Task: estimate the DFT (r2SCAN) result for orthorhombic La₆Mg₅In (Cmmm) (remark: metallic, and in good metals electrons carry most of the heat).
Answer: B/G 1.77, vl 3.66 km s⁻¹, transverse acoustic velocity 2.08 km s⁻¹, average elastic wave velocity vm 2.31 km s⁻¹, Debye temperature (ΘD) 218 K and κph,min 0.44 W/(m K)

Q: What does r2SCAN+U give for tetragonal CoMnPa₂O₈ (I4̄)?
A: The closest Co–O contact distance is 1.88 Å, the closest Mn–O contact distance is 1.90 Å and the closest Pa–O contact distance is 2.20 Å.

Task: estimate the DFT (r2SCAN) result for orthorhombic Fe₅Ni₃ (Fmmm).
Answer: formation energy 0.0 eV per atom

Q: What does DFT (r2SCAN) give for trigonal AgNbTeO₆ (P3̄1c)?
A: The calculated Eg (direct) is 1.03 eV and the calculated band-gap energy (incl. SOC) is 0.85 eV.

Task: estimate the DFT (r2SCAN) result for tetragonal Ti₅TaRu₄ (P4/mmm).
Answer: imaginary part of the interband dielectric function at 0.5 eV 57, imaginary part of the interband dielectric function at 0.75 eV 34, imaginary part of the interband dielectric function at 1 eV 26, imaginary part of the interband dielectric function at 1.25 eV 27, imaginary part of the interband dielectric function at 1.5 eV 24 and imaginary part of the interband dielectric function at 2 eV 34

Q: What does hybrid DFT (HSE06) give for cubic Fr₂KCrF₆ (Fm3̄m)?
A: The calculated VBM–CBM gap is 5.9 eV.

Q: What does DFT (r2SCAN) give for Ag5Ga2Sn (Immm)?
A: The V/N is 18 A^3/atom.

Q: What does DFT (r2SCAN) give for tetragonal TiMnIr₂ (P4/mmm) (remark: metallic, and in good metals electrons carry most of the heat)?
A: The B/G is 2.13, the vl is 5.19 km s⁻¹, the transverse acoustic velocity is 2.79 km s⁻¹, the average elastic wave velocity vm is 3.12 km s⁻¹, the Debye temperature (ΘD) is 382 K and the κph,min is 1.0 W/(m K).